DFT results

With DFT (r2SCAN), we obtain for P replacing Al at the coincidence heterointerface of RuAl(110) and the Ta-terminated (0001) face of WC-prototype TaN (area per solute 1.51 nm², supercell with 6:10 surface cells, rotation angle 24.7°, in-plane strains in TaN of 1.6% and -0.5%) (remark: not checked against measurements; an idealized interface, with no sites tried inside the TaN; the host has moments that may be an artifact; may not be fully relaxed; the conductor would break within itself first) an energy of segregation to the TaN free surface created by fracture, from a substitutional site in bulk RuAl (negative if exothermic) of 0.70 eV.